single Al adatom on the Al_0.75Zr_0.25 surface alloy on Al(111) (alloyed in the top layer only) by r2SCAN+rVV10 (remark: the added element's arrangement is assumed) -> adatom–Al bond length (shortest) at the lowest-barrier diffusion transition state 2.55 Å, Δz from the clean surface's topmost atom, at the saddle point of the hop with the lowest activation energy 1.90 Å, magnitude of the adatom's Hirshfeld spin moment at the transition state of the lowest-barrier hop 0.00 μ_B